Calculated properties

Ga$_3$PAsSb (No. 44)
functional: DFT-PBE
min. optical phonon freq. at Γ (imag. as negative): 56.18 1/cm

ordered HgS$_{0.5}$Se$_{0.25}$Te$_{0.25}$ (No. 156)
functional: Stillinger-Weber (force field)
min. optical phonon freq. at Γ (imag. as negative): 29.96 1/cm

La$_3$BaSb$_3$S (No. 187)
functional: PET-OMat-S (machine-learned potential)
min. optical phonon freq. at Γ (imag. as negative): 40.02 1/cm

TiSrO$_3$ (No. 99)
functional: DFT-r2SCAN
remark: doubtful
min. optical phonon freq. at Γ (imag. as negative): -49.36 1/cm

InCu$_2$ScO$_4$ (No. 164), +1% equibiaxial strain in (0001)
functional: DFT-PBEsol
min. optical phonon freq. at Γ (imag. as negative): 42.92 1/cm

Zn$_2$Au (No. 139), under uniaxial strain of +2.25% in the [110] direction, other dimensions fixed
functional: vdW-DF-cx
min. optical phonon freq. at Γ (imag. as negative): 122.4 1/cm

hexagonal ZnS, uniaxial strain ε = +0.75% along [0001]
functional: DFT-PBEsol
min. optical phonon freq. at Γ (imag. as negative): 70.28 1/cm

SnHfCa$_2$O$_6$ (No. 38)
functional: SevenNet-0 (machine-learned potential)
min. optical phonon freq. at Γ (imag. as negative): -161.3 1/cm